LaSiBr (space group P-3m1) / r2SCAN+rVV10 / barrier height for layer gliding 1.27 meV Å⁻² / interlayer slip barrier (harder-to-shear interface if there are two) 1.27 meV Å⁻²